Calculated properties

Ca<sub>4</sub>Cd<sub>2</sub>SbAsBi<sub>2</sub> (Cm, #8) was studied in DFT-LDA (remark: doubtful: it includes the strain energy of another functional's geometry), where its ΔE<sub>f</sub> equals -0.80 eV atom⁻¹.